Computed values

An In atom (bonded to 6 O; 3.31 Å from the defect) at an O vacancy holding one H (charge +1; as H on metal; the missing O was bonded to 1 In and 2 Ga; nearest metals Ga at 1.8 Å, Ga at 2.0 Å, In at 2.6 Å, In at 3.3 Å and In at 3.3 Å) in indium gallium oxide (amorphous, 2 In per 1 Ga) was studied in r2SCAN (remark: such values missed their lab check, which had only other elements; a learned potential made the glass), where its quadrupole coupling C_Q of ¹¹⁵In equals 118 MHz and its field-gradient asymmetry η equals 0.02.
Within HSE06 on r2SCAN geometries, an In atom (bonded to 6 O; 2.56 Å from the defect) at interstitial H (charge -1; as a hydroxyl; nearest metals Ga at 2.5 Å, In at 2.6 Å, Zn at 2.6 Å, Zn at 3.0 Å and In at 3.1 Å) in amorphous In-Ga-Zn oxide (In:Ga:Zn = 3:2:1) (remark: such values missed their lab check, which had only other elements; a learned potential made the glass; it may ionize in a larger cell; metals trap two of the electrons, and in HSE06 such forms are almost never as stable as charge +1; includes a lasting rearrangement of the glass) is found to have a quadrupole coupling C_Q of ¹¹⁵In of 126 MHz.
An In atom (bonded to 6 O; 3.75 Å from the defect) at an O vacancy with one H 2.3 Å away (charge -1; as H on metal; the missing O was bonded to 1 In and 2 Zn; the metals nearest to the vacant site are Zn at 1.5 Å, Zn at 1.6 Å, In at 1.8 Å, In at 3.0 Å and In at 3.7 Å) in indium zinc oxide (amorphous, 5 In per 1 Zn) was studied in LAK on r2SCAN geometries (remark: such values missed their lab check, which had only other elements; a learned potential made the glass; it may ionize in a larger cell; metals trap two of the electrons, and in HSE06 such forms are almost never as stable as charge +1), where its quadrupole coupling C_Q of ¹¹⁵In equals 173 MHz.
Within r2SCAN, an In atom (bonded to 5 O at 2.02 to 2.15 Å) in amorphous multicomponent oxide with In, Ga and Zn cations in a mole ratio of 10:1:1 (quenched, defect-free, sample ID 7) (remark: such values missed their lab check, which had only other elements; a learned potential made the glass) is found to have a quadrupole coupling C_Q of ¹¹⁵In of 271 MHz and a field-gradient asymmetry η of 0.34.